{"compound": "NaCeTeSe", "space_group": "R3m", "method": "r2SCAN+rVV10", "theoretical min. direct gap [eV]": 0.97, "theoretical band gap in the presence of spin-orbit coupling [eV]": 0.90}
{"compound": "BaPtZn", "space_group": "P63/mmc", "method": "r2SCAN meta-GGA", "spectral width of the hyperbolic regime [eV]": 0.00, "mean imaginary part of the interband dielectric function from 800 to 2500 nm": 22}
{"compound": "TlCrBr2F", "space_group": "P4/mmm", "method": "r2SCAN+U+rVV10", "average QTAIM charge of Tl [e]": 0.70, "average QTAIM charge of Cr [e]": 1.47, "average QTAIM charge of Br [e]": -0.68, "average QTAIM charge of F [e]": -0.80}
{"compound": "KAu4In6", "space_group": "P-6m2", "method": "r2SCAN meta-GGA", "real part of the dielectric constant at a wavelength of 633 nm": -18, "absorptive part ε2 of the complex permittivity for 633 nm light": 18}
{"compound": "Hf3Ni4P4", "space_group": "Immm", "method": "r2SCAN meta-GGA", "interband imaginary permittivity ε″ at 0.5 eV": 58, "interband imaginary permittivity ε″ at 0.75 eV": 46, "interband imaginary permittivity ε″ at 1 eV": 32, "interband imaginary permittivity ε″ at 1.25 eV": 24, "interband imaginary permittivity ε″ at 1.5 eV": 22, "interband imaginary permittivity ε″ at 2 eV": 16}
{"compound": "Na2LiUCl6", "space_group": "R3", "method": "r2SCAN+U", "site-resolved magnetic moment (U) [Bohr magnetons]": 2.71}
{"compound": "MnMoO3(SeO3)·H2O", "space_group": "P-1", "method": "r2SCAN+U", "average electron effective mass [m₀]": 6.00}
{"compound": "RaPb(SO4)2", "space_group": "Pmc21", "method": "r2SCAN shifted to the HSE06 gap+SOC", "direct-transition absorption onset at α = 1 × 10⁴ cm⁻¹ [eV]": 5.37, "theoretical onset–gap separation (E_onset − E_gap) [eV]": 0.00, "direct-transition absorption onset at α = 10 × 10⁴ cm⁻¹ [eV]": 5.54, "direct-transition absorption coefficient α(589 nm) [per μm]": 0.00, "maximum theoretical PV efficiency for a 0.5-micrometer-thick absorber (direct absorption only) [%]": 0.0}
{"compound": "Y4GaS2", "space_group": "Cmcm", "method": "r2SCAN meta-GGA", "Drude plasma frequency [eV]": 2.38, "rms Fermi velocity ⟨v_F²⟩^(1/2) [×10⁵ m/s]": 3.02, "product of resistivity and mean free path [×10⁻¹⁶ Ω m²]": 28.0, "min. plasma freq. [eV]": 1.55, "maximum plasma frequency [eV]": 2.87, "resistivity scaling figure of merit ρλ for the best axis [×10⁻¹⁶ Ω m²]": 19.9}
{"compound": "KSbBr4", "space_group": "C2/c", "method": "r2SCAN+rVV10", "average QTAIM charge of K [e]": 0.85, "average QTAIM charge of Sb [e]": 1.43, "average QTAIM charge of Br [e]": -0.57}
{"compound": "MnIn2Se2S2", "space_group": "C2", "method": "r2SCAN+rVV10", "C46 [GPa]": -0.3}
{"compound": "Cu2Mn3O8", "space_group": "C2/m", "method": "r2SCAN+U", "C11 [GPa]": 210, "C12 [GPa]": 82.9, "C13 [GPa]": 111, "C22 [GPa]": 373, "C23 [GPa]": 105, "C33 [GPa]": 295}